Formula; Symmetry; System; Functional; Average transverse strain [%]
hexagonal Zr3Fe4Sb2; P-62m, no. 189; +4.5% strain applied along the [11-20] axis; GGA-PBEsol; -1.316
HfTi3N4; R-3m; +2% uniaxial strain along [0001]; r²SCAN; -0.517